Calculated properties

Compound & Space group & Case & Theory & Calculated VBM–CBM gap [eV] & experimental value \\
\hline
Si3ZrO8 & P-42m & - & evGW@r2SCAN & 6.59 & - \\
GaB$_{4}$AsSb$_{4}$ & R3m & - & WC & 0.57 & - \\
ZnSeO4 & I41/a & +1.5% uniaxial strain along [100] & r2SCAN+D4 & 2.73 & - \\
Ti$_{4}$AlC$_{2}$O & P$\bar{6}$m2 & - & AM05 & 0.00 & - \\
Cu2AuSn & Cmmm & on the lattice of Cu2InSn & DFT-r2SCAN & 0.00 & - \\
TiCo$_{4}$Al$_{3}$ intermetallic & I4/mmm & - & DFT-r2SCAN & 0.00 & - \\
MgHg$_{2}$ZnSe$_{4}$ (magnesium mercury zinc selenide) & R3m & - & SCAN0 & 1.72 & - \\
Ta3Si4Ge2 & C2 & - & rSCAN & 0.00 & - \\
Bi$_{2}$AlS$_{4}$I & C2/m & - & TM & 1.57 & - \\
ZrTiIr6 & Fm-3m & -0.8% uniaxial strain along [001] & DFT-r2SCAN & 0.00 & - \\
yttrium arsenate (YAsO$_{4}$) & P2$_{1}$/c & - & PBEsol0 & 4.63 & - \\
SnGe$_{2}$Si$_{2}$ & Imm2 & - & DFT-HSE06 & 0.60 & - \\
TlVBr$_{6}$ (thallium vanadium bromide) & F$\bar{4}$3m & - & DFT-HSE06 & 1.25 & - \\
TaNiGa intermetallic & P$\bar{6}$2m & - & DFT-HSE06 & 0.00 & - \\
POCl3 & Pmn21 & at 4.5 GPa & OFR2 & 4.78 & - \\
VCu$_{7}$ intermetallic & Fm$\bar{3}$m & - & DFT-r2SCAN & 0.00 & - \\
FeTi$_{2}$Si$_{2}$ (iron titanium silicide) & C2/m & (001) biaxial strain, ε = -3% & DFT-HSE06 & 0.00 & - \\
HfVS$_{3}$Te & P3m1 & - & DFT-r2SCAN & 0.00 & - \\
AlSBr & P2$_{1}$/m & in the AlSCl lattice & HSE06+D3(BJ) & 3.82 & - \\
silver zinc tin sulfide (Ag$_{2}$ZnSnS$_{4}$) & I$\bar{4}$2m & under 6 GPa & r2SCAN0 & 2.45 & - \\
germanium disulfide (GeS$_{2}$) & I$\bar{4}$2d & uniaxial strain ε = -1.5% along [001] & HLE17 & 3.08 & unstrained GeS2 (phase not stated): band gap = 3.4 eV \\
CdHg$_{2}$S$_{2}$Se & R3m & (0001) biaxial strain, ε = -0.75% & DFT-HSE06 & 0.64 & - \\
K$_{6}$ZnCdH$_{10}$ (potassium zinc cadmium hydride) & I$\bar{4}$2m & +2% biaxial (001) strain at constant perpendicular cell length & rSCAN & 4.01 & - \\
ZrMoWN3 & Imm2 & - & DFT-PBEsol & 0.00 & - \\